Computed values

DFT (LDA) run on Ba2HfPbO6 (P4/mmm) finished: calculated band gap E_g = 0.49 eV
hybrid DFT (HSE06) run on AlCuSiO4 (#24), 3 GPa finished: calculated band gap E_g = 2.96 eV